## A15 V3Pd (Pm-3n), sheared by +1.12% between the [001] and [110] axes
r2SCAN meta-GGA results
nearest-neighbor distance averaged over all atoms: 2.459 Å
distance from vanadium to the closest atom in its first coordination shell: 2.390 Å
longest V–X distance (X = first-shell neighbor): 2.948 Å

## SrPbGe2O6 (Fm-3m), +1.5% [111] uniaxial strain, lateral dimensions fixed
HSE06 hybrid DFT results
nearest-neighbor distance averaged over all atoms: 2.075 Å
distance from oxygen to the closest atom in its first coordination shell: 1.918 Å
longest O–X distance (X = first-shell neighbor): 1.919 Å